With dielectric-dependent PBE0, we obtain for amorphous BScO3 on 4H-SiC (remark: a learned potential made the glass) a calculated dielectric film band gap (Eg) of 7.491 eV. With r2SCAN+rVV10, we obtain for Pm-3m Ti3AlN(110) on F-43m ZnSe(110) (remark: this method failed a lab check: work of separation) an ideal work of separation (W_sep) of 2.65 J/m². With r2SCAN+rVV10 with HSE06 band edges, we obtain for orthorhombic PbZrO3(100) covered by hexagonal MoS2(0001) a valence band discontinuity ΔEv (positive if higher in MoS2) of -0.20 eV and a conduction band discontinuity ΔEc (positive if higher in MoS2) of -2.29 eV. Calculations on KNbO3/Ba0.5Sr0.5TiO3 on Ba0.5Sr0.5TiO3(001) with a dielectric-dependent hybrid + spin-orbit coupling (remark: this method failed a lab check: barrier for electrons) yield a conduction band discontinuity ΔEc (positive if higher in Ba0.5Sr0.5TiO3) of 0.529 eV. With r2SCAN+rVV10 with HSE06 band edges, we obtain for P63mc Ru7B3(0001) on R-3m NaTmS2(0001) (remark: this method failed a lab check: a barrier's change between two metals on one substrate; 4f levels left out) an electron Schottky barrier of 0.73 eV and a hole Schottky barrier of 2.43 eV. Calculations on a tetragonal YSi2(001)/tetragonal Ga2AsP(001) [zincblende (100)] stack with r2SCAN+rVV10 with HSE06 band edges (remark: this method failed a lab check: a barrier's change between two metals on one substrate) yield an electron Schottky barrier of 0.82 eV and a hole Schottky barrier of 0.94 eV. Calculations on 1L WS2 supported on Fe(110) with r2SCAN+rVV10 with HSE06 band edges (remark: this method failed a lab check: a barrier's change between two contacts, against spectra) yield an electron Schottky barrier of 0.779 eV and a hole Schottky barrier of 1.287 eV. Calculations on 1L BiOCl supported on Ta2Se with r2SCAN+rVV10 yield an unrelaxed separation energy per unit area of 0.276 J/m², an interlayer distance of 3.20 Å, a contact work function of 3.756 eV and a vacuum-level shift ΔE_vac upon sheet adsorption of 0.633 eV.